We ran transition-state theory on r²SCAN+rVV10 on the reaction Si-C + CH3OH → Si-OCH3 + H-C of one molecule with one Si-C bond in hydrogenated amorphous silicon carbide (SiC:H) with 42% H (modelled as Si40C44H60) (at one 1.88 Å bond picked as typical, with the attacked Si bonded to 3 C and 1 Si, and the leaving C to 2 H and 2 Si at angles of 101°, 113° and 116° to the bond) (remark: not checked against measurements; the glass is a bond-switching model; no tunnelling or back reaction) and found that its log10 of the prefactor in s⁻¹ (including the zero-point term, 25 °C) is 13.9, its log10 of the rate constant in s⁻¹ (once the molecule is beside the bond, 400 °C) is -9.2, its log10 of the rate per bond in s⁻¹ (in equilibrium with the gas at 1 bar, 400 °C) is -18.2, its log10 of the prefactor in s⁻¹ (including the zero-point term, 400 °C) is 12.8, its log10 of the rate constant in s⁻¹ (once the molecule is beside the bond, 900 °C) is -0.2 and its log10 of the rate per bond in s⁻¹ (in equilibrium with the gas at 1 bar, 900 °C) is -8.8.
When the arsenic–fluorine complex (As$_{Si}$–F$_{i}$) in Si (total magnetic moment 0 μB for q = +2 and 1 μB for q = +1) is calculated with r2SCAN (remark: one charge is never the lowest (negative U); the pair isn't bound at some charges; this method missed its lab check), the transition level above valence band (+2/+1) is 0.40 eV and the transition level below conduction band (+2/+1) is 0.37 eV.
We ran PBEsol on HSE06 geometries on B on Al's site next to Be on Al's site in wurtzite AlN (P63mc) (charge 0, spin 1/2, about C1 symmetry, nucleus: N with 1 B at 1.67 Å and 3 Al at 1.93 to 1.94 Å, 2.5 Å from the atom with the most spin) and found that its isotropic ¹⁴N hyperfine coupling a is 13.0 MHz, its axial ¹⁴N hyperfine coupling b (A∥ = a + 2b) is 5.68 MHz, its quadrupole coupling eQVzz/h of ¹⁴N is 1.60 MHz and its net spin on the atom (in its Voronoi cell) is 0.108 electrons.
We ran harmonic transition-state theory on rev-vdW-DF2 on the reaction Ru(cymene)(tmm)* → Ru(CH2C(CH)CH2)(cymene)* + H* on Ru(0001) precovered with 1.9 tmm per nm² (1.59 nm² cell, cymene: p-cymene, tmm: trimethylenemethane) (remark: this method missed its lab check on clean surfaces' barriers; the barrier may be too low, as DFT didn't follow the whole path; may be too fast, as any rise to the separated fragments isn't counted) and found that its log10 of the forward rate constant in s⁻¹ (200 °C) is 10.0, its log10 of the forward rate constant in s⁻¹ (300 °C) is 10.3 and its log10 of the forward rate constant in s⁻¹ (400 °C) is 10.5.
We ran PBEsol ΔSCF on r²SCAN geometries on Na on Mg's site next to a vacancy of O in MgO (Fm-3m) (charge -1, atom: Mg with 5 O at 2.12 Å, 2.1 Å from the defect) (remark: such values missed their lab check, which had only other elements; the frozen core may make Mg's shifts 10 to 20% too large) and found that its core-level Mg 2p binding-energy shift (relative to the perfect crystal) is -0.74 eV.
We ran rev-vdW-DF2 on AlH$_2$Cl* → AlHCl* + H* on Al/Ru-terminated RuAl(110) and found that its Al-H distance in the transition state (breaking bond) is 2.43 Å, its magnitude of the transition state's imaginary frequency (rigid slab) is 368 cm-1, its net Bader charge on the adsorbate in the transition state is 0.57 e and its zero-point correction to the forward barrier is -0.04 eV.
We ran ωB97X-D3(BJ) on the transition state of the gas-phase silylation Ir(Me-amd)(CO)2 + Si2H6 → Ir(SiH3)(CO)2 + SiH3N(C(CH3)(NCH3))(CH3) (singlet path, step 1 of 2; Me-amd: N,N'-dimethylacetamidinate) and found that its Ir-N distance (bond that the reaction breaks) is 2.09 Å, its Ir-N Mayer bond order (bond that the reaction breaks) is 0.96, its Si-Si distance (bond that the reaction breaks) is 2.41 Å, its Si-Si Mayer bond order (bond that the reaction breaks) is 0.90, its Ir-Si distance (bond that the reaction forms) is 2.62 Å and its Ir-Si Mayer bond order (bond that the reaction forms) is 0.30.
We ran r²SCAN with semicore states on a Ga atom (bonded to 4 O at 1.84 to 1.90 Å) (the lower in coupling of 2 such) in amorphous oxide of In and Ga in the atomic ratio 1:2 (pristine, quenched model 4) (remark: such values missed their lab check; a learned potential made the glass) and found that its quadrupole coupling C_Q of ⁷¹Ga is -21.4 MHz.
We ran RPBE//rev-vdW-DF2 on the reaction Ir(C2H4)2(acac)* → Ir(C2H4)2* + acac* on Ir(111) precovered with 2.5 acac per nm² (1.61 nm² cell, acac: acetylacetonate) (remark: the barrier may be far too high, as the path may not begin at the reactant's lowest pose; the reactant is unbound in this method, so this means little) and found that its activation barrier from the adsorbed reactant is 4.17 eV.
When F on O's site next to Mg on Hf's site in monoclinic HfO2 (P21/c) (charge 0, spin 1/2, on the O site with 3 Hf at a mean 2.08 Å, about C1 symmetry, nucleus: Hf with 7 O at 2.03 to 2.22 Å, 2.17 Å from the atom with the most spin) is calculated with DD-PBE0 on HSE06 geometries (remark: this charge is never the stable one), the net spin on the atom (in its Voronoi cell) is -0.011 electrons.
When a threefold-coordinated Si atom with one dangling bond and three Si neighbours, near the interface between HfO$_2$ and Si(001) (0.7 Å into the Si from interface 2, the lower (001) face of Si against HfO2, total charge 0, reaction: among the atoms of Si-H + HCl, a step that breaks Si-H, O-H and Hf-Cl and forms Si-Cl, Hf-Cl, Hf-H and H-H) is calculated with r²SCAN+rVV10 (remark: one path at one site in one model; not checked against measurements), the energy of the initial state relative to the neutral passivated site alone and HCl in the gas is -0.69 eV and the energy of the final state relative to the neutral passivated site alone and HCl in the gas is -0.83 eV.
When the gas-phase reaction HfCl4 + Si(OH)3(Si(OH)3) → Hf(Si(OH)3)Cl3 + SiCl(OH)3 (second reactant: a molecular model of an oxygen vacancy, which is an Si-Si bond; surface modeled: silica) is calculated with ωB97M-V//ωB97X-D3(BJ) (remark: another of the model's groups binds in the highest saddle, which may lie too low), the Eckart tunneling factor at the highest transition state (100 °C) is 1, the Eckart tunneling factor at the highest transition state (200 °C) is 1, the Eckart tunneling factor at the highest transition state (300 °C) is 1 and the Eckart tunneling factor at the highest transition state (400 °C) is 1.
We ran rev-vdW-DF2 on the band of the antisymmetric N-C stretch of CH3 bonded to N (3 modes per cell) at the reacting site after the step Ge-O-H* + Hf(NMe2)4 → Ge-O-Hf(NMe2)3* + HNMe2 (earlier: GeCl4 binds at O-H and loses Cl as HCl, then H2O replaces the grafted group's Cl with OH, releasing HCl (three times)) on α-cristobalite SiO$_2$(101) with a single-silanol density of 4.9 nm⁻² (simulation cell of 1.6 nm²) (remark: not checked against measurements; the product may have lower forms) and found that its infrared intensity (per cell, field normal to the surface) is 2.9 km/mol.
We ran LDA on P21/c ZrO$_2$ co-doped with 6.25% La on the cation sublattice and 3.12% Cl on the anion sublattice (zero external stress, random alloy modelled by one Zr$_{30}$La$_2$O$_{62}$Cl$_2$ SQS) (remark: not checked against measurements) and found that its shortest edge of the pseudocubic cell is 5.126 Å, its middle edge of the pseudocubic cell is 5.233 Å and its longest edge of the pseudocubic cell is 5.267 Å.
We ran ωB97M-V/SMD//B3LYP-D4 on the SnF$_3$(OSi(OH)$_3$) → SnF$_3$(OP(O)(OH)$_2$) step in water (H$_3$PO$_4$ consumed, Si(OH)$_4$ produced) (pure water as a continuum only, non-dissociated solutes at 1 mol/L) (remark: checked against only a few measurements) and found that its Gibbs energy of reaction at 25 °C is 5.7 kJ/mol and its electronic energy of reaction is 9.1 kJ/mol.
We ran r²SCAN with a full core hole on an O atom (neighbours Ga at 1.94 Å (which has 4 O), Zn at 2.07 Å (4 O), In at 2.08 Å (4 O), Zn at 2.18 Å (4 O)) in low-density amorphous InGaZnO$_4$ (4.75 g/cm³) (sample 8, generated by quenching, no defect introduced, smeared by 1 eV, energy axis anchored to the peak position measured for ZnO) (remark: such values missed their lab check; a learned potential made the glass) and found that its onset of the O K-edge absorption (where the cross-section reaches 0.25 Mb) is 531.29 eV, its centroid of the O K-edge absorption (over 528 to 548 eV) is 538.42 eV, its peak energy of the O K-edge absorption (1st of 3 peaks) is 534.7 eV, its peak energy of the O K-edge absorption (2nd of 3 peaks) is 538.6 eV and its peak energy of the O K-edge absorption (3rd of 3 peaks) is 541.9 eV.
We ran HSE06 on a Si dangling bond (backed by three N) with B in place of the Si near the interface of Si3N4 on the polar faces of Al0.25Ga0.75N (1.0 Å into the amorphous Si3N4 from interface 2, the N face, (000-1), of Al0.25Ga0.75N against Si3N4) (remark: one site in one model) and found that its net spin moment (charge state 0) is 0.00 μB, its length of the B atom's shortest bond, to N (charge state 0) is 1.485 Å and its intrinsic atomic orbital (IAO) charge of the B atom (charge state 0) is 0.45 e.
We ran ωB97M-V/C-PCM//B3LYP-D4 on the reaction of the SiGe model cluster GeH(OH)$_2$-SiH$_3$ with OH⁻ and N(CH$_3$)$_4$⁺ in water that breaks the Ge–Si bond (associative reaction path, 1 M etchant as a preformed complex, 3 added explicit waters) (remark: this method missed its lab check) and found that its Gibbs energy of the reactant complex relative to the separated reactants (25 °C) is 3.1 kJ/mol, its Gibbs energy of the first transition state relative to the separated reactants (Ge-O forms and 2 H transfers, 25 °C) is 20.6 kJ/mol, its Gibbs energy of the first intermediate relative to the separated reactants (adduct, 25 °C) is 0.5 kJ/mol, its Gibbs energy of the second transition state relative to the separated reactants (Ge-Si breaks, 25 °C) is 58.0 kJ/mol, its Gibbs energy of the second intermediate relative to the separated reactants (with the bond broken and a new group on the center, 25 °C) is 51.6 kJ/mol and its Gibbs energy of the third transition state relative to the separated reactants (H transfer, 25 °C) is 57.7 kJ/mol.
We ran PBE0-D3(BJ)//ωB97X-D3(BJ) on the gas-phase dissociative electron attachment e⁻ + PdF(acac) → Pd(acac) + F⁻ (acac: acetylacetonato) (remark: not checked against measurements) and found that its thermochemical threshold energy at 0 K is 0.24 eV.
When mercury incorporated on the germanium sublattice (HgGe) in rutile GeO$_2$ (P4$_2$/mnm) (charge -1, spin 1/2, about D2h symmetry, nucleus: O with 2 Ge at 1.83 to 1.85 Å and 1 Hg at 2.09 Å, 2.09 Å from the atom with the most spin, mean of 4 alike) is calculated with r²SCAN on HSE06 geometries, the quadrupole coupling eQVzz/h of ¹⁷O is 8.45 MHz and the net spin on the atom (in its Voronoi cell) is 0.159 electrons.
When amorphous WO$_3$ with one added Ir atom (average of the lowest-energy sites of the cells) is calculated with HSE06 on r²SCAN geometries (remark: not checked against measurements; a learned potential made the glass; charge or spin leaves the guest in some cells), the transition level above valence band (+3/+2) is 2.69 eV.
We ran r2SCAN on an O vacancy holding one H in amorphous In2O3 (in cells of 150 atoms) (mean over sites) (remark: a learned potential made the glass; not checked against measurements; the RPA puts such levels lower in energy; leaves out sites that trap nothing, so probably too deep for the whole film; some of its traps are shallow in r2SCAN, and may ionise in a larger cell) and found that its transition level below conduction band (+1/-1) is -1.49 eV and its transition level below conduction band (+1/-1, after any downhill hop at each charge) is -1.64 eV.
When S substituting for Mo at a ⟨100⟩ edge dislocation in Mo (Im$\bar{3}$m) (slip vector ⟨100⟩ on (011), line sense along ⟨011⟩, one defect per 8.9 Å of dislocation length) is calculated with RPBE on PBEsol geometries (remark: the same calculation in r2SCAN missed its lab check in other metals), the binding energy to the dislocation (positive if they attract) is 2.69 eV.
We ran LAK with a full core hole on r²SCAN geometries on an O atom (of a hydroxyl; neighbours Ga at 1.89 Å (which has 4 O), Ga at 2.15 Å (5 O); H at 0.999 Å; 1.0 Å from the defect) at interstitial H (charge +1; as a hydroxyl; nearest metals Ga at 2.4 Å, Zn at 2.6 Å, Zn at 2.6 Å, Ga at 2.6 Å and Zn at 2.7 Å) in amorphous oxide of Ga and Zn in the atomic ratio 1:1 (1 eV broadening applied, energy calibrant: measured ZnO peak) (remark: such values missed their lab check; a learned potential made the glass) and found that its onset of the O K-edge absorption (where the cross-section reaches 0.25 Mb) is 533.25 eV, its centroid of the O K-edge absorption (over 528 to 548 eV) is 539.60 eV, its peak energy of the O K-edge absorption (1st of 3 peaks) is 536.2 eV, its peak energy of the O K-edge absorption (2nd of 3 peaks) is 540.1 eV and its peak energy of the O K-edge absorption (3rd of 3 peaks) is 546.4 eV.
When a Si vacancy near the interface of HfSiO4 on Si(001) (8.6 Å into the Si from interface 1, the upper (001) face of Si against HfSiO4, at a site bonded to 4 Si) is calculated with HSE06 (remark: one site in one model; one charge is only metastable; a nearby site is lower; a lower state of another sort isn't counted; this method missed its lab check), the transition level above valence band of Si (+2/+1) is -0.23 eV, the transition level below conduction band of Si (+2/+1) is 1.35 eV, the transition level above valence band of amorphous HfSiO4 (+2/+1) is 2.62 eV and the transition level below conduction band of amorphous HfSiO4 (+2/+1) is 3.28 eV.
When the aqueous cleavage of the Ge-H bond of GeH2(SiH3)-H (a cluster model of SiGe) by HF2⁻ with NH4⁺ (3 further explicit waters, etchant at 1 mol/L, its parts already together, direct path with no adduct) is calculated with ωB97M-V/SMD//B3LYP-D4 (remark: this method missed its lab check; ωB97M-V's barriers for Ge and SiGe are far above those from measured etch rates), the Gibbs energy barrier at 25 °C (largest rise from the reactants or any minimum reached first) is 131.4 kJ/mol and the log10 of the Eyring rate per bond in s⁻¹ (25 °C, 1 mol/L of preassociated etchant) is -10.2.
We ran PBEsol ΔSCF on r²SCAN+rVV10 geometries on a surface Y atom (bonded to 5 O, and to C of the adsorbate; 0.9 Å below the adsorbate-free surface's top heavy atom) beside reacted SiMe3Cl (split into C3H9Si (on O and Y) and Cl (on Y)) on bare (111) slab of bixbyite-phase Y$_2$O$_3$ (at a coverage of 0.52/nm²) (remark: its lab check passed, but had no case like this; other products may be lower; less sure for a transition metal in a compound) and found that its core-level Y 3d5/2 binding-energy shift (relative to the substrate's own line) is 0.36 eV.
We ran r2SCAN on interstitial O in β-Ga2O3 (C2/m) (net spin 0 μB at charge 0 and 1 μB at charge -1, in a metastable form at charge 0) (remark: one charge is never the lowest (negative U); one vibration describes it poorly; from an extrapolated curve; such barriers missed their lab check, and real ones can be far lower) and found that its classical capture barrier from the configuration-coordinate curves (electron capture at charge 0) is 0.68 eV and its Marcus capture barrier (electron capture at charge 0) is 0.43 eV.
We ran PW6B95-D3(BJ)//ωB97X-D3(BJ) on the pre-reactive complex for the silylation reaction YCl$_3$ + SiHCl$_3$ → Y(SiCl$_3$)Cl$_2$ + HCl in the gas phase (2S+1 = 1) (remark: not checked against measurements) and found that its enthalpy at 298 K relative to the separated reactants is -61.7 kJ/mol.
When a Si dangling bond (backed by two Si and one Ge, a centre of the Pb family) near the interface of SiO$_2$/Si$_{0.5}$Ge$_{0.5}$(001) interface with the Si$_{0.5}$Ge$_{0.5}$ strained to Si (0.9 Å into the Si0.5Ge0.5 from interface 1, total charge 0, reaction: Si-H + H′2 → Si-H′ + HH′) is calculated with r2SCAN (remark: one path at one site in one model; the products have a lower arrangement; only H's modes are counted; the same calculation in HSE06 missed its lab check), the zero-point correction to the forward barrier (with hydrogen) is -0.035 eV, the zero-point correction to the forward barrier (with deuterium) is -0.025 eV, the zero-point correction to the reverse barrier (with hydrogen) is -0.042 eV, the zero-point correction to the reverse barrier (with deuterium) is -0.030 eV, the zero-point correction to the reaction energy (with hydrogen) is 0.008 eV and the zero-point correction to the reaction energy (with deuterium) is 0.006 eV.
When a near-interfacial germanium vacancy in a SiO$_2$/Si$_{0.75}$Ge$_{0.25}$ heterostructure ((110) orientation, Si$_{0.75}$Ge$_{0.25}$ strained to match Si) (8.7 Å from interface 1 on the Si$_{0.75}$Ge$_{0.25}$ side, at a site with 2 Ge and 2 Si nearest neighbours) is calculated with HSE06 (remark: one site in one model; one charge is only metastable; this method missed its lab check), the vertical level above valence band of Si0.75Ge0.25 (charge +1 to 0) is 0.15 eV, the relaxation energy after the vertical transition (charge +1 to 0) is 0.33 eV, the vertical level above valence band of Si0.75Ge0.25 (charge 0 to +1) is -0.44 eV, the relaxation energy after the vertical transition (charge 0 to +1) is 0.27 eV and the mass-weighted displacement ΔQ between the charge states (+1/0) is 9.3 amu^½ Å.
We ran DD-r²SCAN on hafnium incorporated on the gallium sublattice (HfGa) in GaAs (ground-state configuration in each charge state) and found that its relaxation volume (charge +1, Fermi level at the valence band top) is 13.6 Å³, its relaxation volume (charge +1, Fermi level at the conduction band bottom) is 31.8 Å³, its slope of the formation energy with tensile biaxial strain in the (001) plane (charge +1, Fermi level at the valence band top) is -73 meV/% and its slope of the formation energy with tensile strain under uniaxial stress along [110] (charge +1, Fermi level at the valence band top) is -36 meV/%.